DFT results

amorphous form of InGaZnO4, O atom (bonded to 2 In and 1 Ga; 3.05 Å from the defect) at interstitial H (charge +1; as a hydroxyl; nearest metals Zn at 2.3 Å, Ga at 2.4 Å, Zn at 2.8 Å, In at 3.0 Å and Ga at 3.1 Å) by HSE06 on r²SCAN geometries (remark: such values missed their lab check; a learned potential made the glass; the structure isn't a minimum in HSE06; includes a lasting rearrangement of the glass) => ¹⁷O C_Q 5.42 MHz